Simulation summary

pristine W(110), Mo(CO)6 adsorbed on a full inhibitor layer of thiophene (bound by thiophene → C4H4S*; 2.7 per nm²), less one molecule per cell,, 10 Pa gas pressure, 1.48 nm² cell; transition-state theory on rev-vdW-DF2//r2SCAN+rVV10 (remark: not checked against measurements; with estimated vibrations); log10 of the equilibrium site occupancy (fraction of sites) by the intact molecule at 250 °C, neglecting reactions: -8.9
pristine Ru(0001), (cyclopentadienyl)tris(dimethylamido)hafnium adsorbed on a full inhibitor layer of methanesulfonic acid (bound by MeSO3H → CH3SO3* + ½ H2; 5.7 per nm²), 10 Pa gas pressure, 1.57 nm² cell; transition-state theory on optB88-vdW//r2SCAN+rVV10 (remark: not checked against measurements; with estimated vibrations); log10 of the equilibrium site occupancy (fraction of sites) by the intact molecule at 250 °C, neglecting reactions: -7.3
methylated amorphous SiO2 (a model of SiOCH), with 2.8 Si-CH3 and 1.4 OH per nm², butyl(dimethylamino)dimethylsilane adsorbed, 1.45 nm² cell, gas at 10 Pa; transition-state theory on r2SCAN+rVV10 (remark: not checked against measurements; one patch of a glass that a learned potential made; the slab may have a lower form); log10 of the equilibrium site occupancy (fraction of sites) by the intact molecule at 250 °C, neglecting reactions: -5.7
amorphous Si3N4 with 4.3 NH2 and 4.3 NH per nm², hexanethiol adsorbed, 1.16 nm² cell, gas at 10 Pa; transition-state theory on optB88-vdW//r2SCAN+rVV10 (remark: not checked against measurements; one patch of a glass that a learned potential made; the slab has a lower form); log10 of the equilibrium site occupancy (fraction of sites) by the intact molecule at 250 °C, neglecting reactions: -4.6
bare TiN(100) surface, MoOCl4 adsorbed on a full inhibitor layer of aniline (bound by aniline → C6H6N* + ½ H2; 4.5 per nm²), 10 Pa gas pressure, 1.78 nm² cell; transition-state theory on optB88-vdW//r2SCAN+rVV10 (remark: not checked against measurements; its electronic state is in doubt; the adsorbed precursor is ionized, so this holds only at about one per cell; with estimated vibrations); log10 of the equilibrium site occupancy (fraction of sites) by the intact molecule at 400 °C, neglecting reactions: -3.3
amorphous Al2O3 with 7.2 F per nm², MoO2Cl2 adsorbed on a full inhibitor layer of aniline (bound by aniline → aniline*; 0.9 per nm²), 1.11 nm² cell, gas at 10 Pa; transition-state theory on rev-vdW-DF2//r2SCAN+rVV10 (remark: not checked against measurements; one patch of a glass that a learned potential made; the slab has a lower form; with estimated vibrations); log10 of the equilibrium site occupancy (fraction of sites) by the intact molecule at 400 °C, neglecting reactions: -7.9
OH-terminated amorphous HfO2 (6.7 OH nm⁻²), isopropoxodimethylaluminium adsorbed, 10 Pa gas pressure, 1.19 nm² cell; transition-state theory on r2SCAN+rVV10 (remark: not checked against measurements; includes a rearrangement of the surface; one patch of a glass that a learned potential made); log10 of the equilibrium site occupancy (fraction of sites) by the intact molecule at 250 °C, neglecting reactions: 0.0